{"compound": "gas-phase reaction [In(CF3)3]2 → 2 In(CF3)3", "method": "ωB97M(2)//PBE0-D3(BJ)", "remark": "the dimer is a loose pair", "dissociation enthalpy ΔH at 298 K [kJ mol⁻¹]": 83.8}
{"compound": "gas-phase reaction [Sc(OtBu)3]2 → 2 Sc(OtBu)3", "method": "ωB97M(2)//PBE0-D3(BJ)", "remark": "not checked against measurements", "dissociation enthalpy ΔH at 298 K [kJ mol⁻¹]": 305.0}
{"compound": "gas-phase reaction [In(SH)3]2 → 2 In(SH)3", "method": "ωB97M-V//PBE0-D3(BJ)", "remark": "not checked against measurements", "dissociation enthalpy ΔH at 298 K [kJ mol⁻¹]": 114.6, "ΔG (298 K, 1 bar) [kJ mol⁻¹]": 65, "ΔG (500 K, 1 bar) [kJ mol⁻¹]": 28, "ΔG (700 K, 1 bar) [kJ mol⁻¹]": -9}
{"compound": "gas-phase reaction [Hf(NH2)4]2 → 2 Hf(NH2)4", "method": "PBE0-D3(BJ)", "remark": "not checked against measurements", "dissociation enthalpy ΔH at 298 K [kJ mol⁻¹]": 149.6, "entropy of reaction at 298 K and 1 bar [J/(mol K)]": 223}
{"compound": "gas-phase reaction [La(NEtMe)3]2 → 2 La(NEtMe)3", "method": "r²SCAN-D4//PBE0-D3(BJ)", "remark": "not checked against measurements", "dissociation enthalpy ΔH at 298 K [kJ mol⁻¹]": 190.0}
{"compound": "gas-phase reaction [AlCl2(OtBu)]2 → 2 AlCl2(OtBu)", "method": "r²SCAN-D4//PBE0-D3(BJ)", "remark": "not checked against measurements", "dissociation enthalpy ΔH at 298 K [kJ mol⁻¹]": 310.7}
{"compound": "gas-phase reaction [AlH2(NMe2)]2 → 2 AlH2(NMe2)", "method": "ωB97M(2)//PBE0-D3(BJ)", "remark": "not checked against measurements", "dissociation enthalpy ΔH at 298 K [kJ mol⁻¹]": 227.3}
{"compound": "gas-phase reaction [CuCl]2 → 2 CuCl", "method": "ωB97M-V//PBE0-D3(BJ)", "remark": "not checked against measurements", "dissociation enthalpy ΔH at 298 K [kJ mol⁻¹]": 207.2, "ΔG (298 K, 1 bar) [kJ mol⁻¹]": 166, "ΔG (500 K, 1 bar) [kJ mol⁻¹]": 137, "ΔG (700 K, 1 bar) [kJ mol⁻¹]": 109}
{"compound": "gas-phase reaction [B(CF3)3]2 → 2 B(CF3)3", "method": "r²SCAN-D4//PBE0-D3(BJ)", "remark": "not checked against measurements; a species has a lower, rearranged form; the dimer is a loose pair", "dissociation enthalpy ΔH at 298 K [kJ mol⁻¹]": 28.3}
{"compound": "gas-phase reaction [Sr(OEt)2]2 → 2 Sr(OEt)2", "method": "CCSD(T)//PBE0-D3(BJ)", "remark": "not checked against measurements", "dissociation enthalpy ΔH at 298 K [kJ mol⁻¹]": 264.2}
{"compound": "gas-phase reaction Mo2O4Br4 → 2 MoO2Br2", "method": "ωB97M-V//PBE0-D3(BJ)", "remark": "not checked against measurements", "ΔH_diss at 298 K [kJ mol⁻¹]": 22.7}
{"compound": "gas-phase reaction [InMe2I]2 → 2 InMe2I", "method": "ωB97M(2)//PBE0-D3(BJ)", "dissociation enthalpy ΔH at 298 K [kJ mol⁻¹]": 115.0}